Q: What does BEEF-vdW give for Ag1 Ba2 Cu1 (space group R3m, rhombohedral)?
A: The energy of formation is -0.19 eV/atom.